According to r²SCAN, AgCoRb2H6 (P-3m1, trigonal) has an absolute value of the nuclear quadrupole coupling constant of hydrogen of 0.066 MHz and a highest pure quadrupole resonance frequency of hydrogen of 0.051 MHz. At the r²SCAN level, Al3Ni5 (Cmmm, orthorhombic) shows a computed electronic band gap of 0.0 eV.